First-principles data

Rb3Tm(BO3)2 (space group P-3m1)
functional: r2SCAN meta-GGA
electron effective mass: 0.56 m₀